DFT results

tetragonal Ni3AgCu2Sn2 [P-4m2], substitutional Au impurity at the Ag site (AuAg), on 1 of 4 sublattice sites / hybrid DFT (HSE06) (remark: doubtful: it relaxed to a cell whose proportions differ from the given one's by over 8%) / density of states within about 0.4 eV of the Fermi energy: 0.348 states/eV per atom